According to r²SCAN, monoclinic BaCa<sub>2</sub>F<sub>6</sub> (space group C2/m, #12) has a rms displacement along one axis at 298 K (Ba) of 0.123 Å, a rms displacement along one axis at 298 K (Ca) of 0.106 Å and a rms displacement along one axis at 298 K (F) of 0.153 Å.

At the r2SCAN+U level, monoclinic VB<sub>2</sub>O<sub>4</sub> (space group C2/c, #15) shows a rms displacement along one axis at 298 K (V) of 0.054 Å, a rms displacement along one axis at 298 K (B) of 0.058 Å and a rms displacement along one axis at 298 K (O) of 0.059 Å.

At the r²SCAN level, cubic YB<sub>12</sub> (yttrium dodecaboride) (space group Fm-3m, #225) shows a rms displacement along one axis at 298 K (Y) of 0.054 Å and a rms displacement along one axis at 298 K (B) of 0.063 Å.

At the r²SCAN level, Zn2SnSiP4 (space group I-4) shows a rms displacement along one axis at 298 K (Zn) of 0.096 Å, a rms displacement along one axis at 298 K (Sn) of 0.083 Å, a rms displacement along one axis at 298 K (Si) of 0.079 Å and a rms displacement along one axis at 298 K (P) of 0.082 Å.

At the r²SCAN level, tetragonal Ba<sub>2</sub>CuWO<sub>6</sub> (space group I4/mmm, #139) shows a rms displacement along one axis at 298 K (Ba) of 0.081 Å, a rms displacement along one axis at 298 K (Cu) of 0.075 Å, a rms displacement along one axis at 298 K (W) of 0.058 Å and a rms displacement along one axis at 298 K (O) of 0.089 Å.

According to r²SCAN, tetragonal Cu<sub>4</sub>HfS<sub>4</sub> (space group I-42m, #121) has a rms displacement along one axis at 298 K (Cu) of 0.129 Å, a rms displacement along one axis at 298 K (Hf) of 0.072 Å and a rms displacement along one axis at 298 K (S) of 0.095 Å.

According to r²SCAN, cubic Sc<sub>6</sub>Ru<sub>7</sub>Al<sub>16</sub> (space group Fm-3m, #225) has a rms displacement along one axis at 298 K (Sc) of 0.084 Å, a rms displacement along one axis at 298 K (Ru) of 0.068 Å and a rms displacement along one axis at 298 K (Al) of 0.075 Å.

At the r2SCAN+U level, tetragonal CoGaAlO<sub>4</sub> (space group P4<sub>1</sub>22, #91) shows a rms displacement along one axis at 298 K (Co) of 0.065 Å, a rms displacement along one axis at 298 K (Ga) of 0.060 Å, a rms displacement along one axis at 298 K (Al) of 0.060 Å and a rms displacement along one axis at 298 K (O) of 0.065 Å.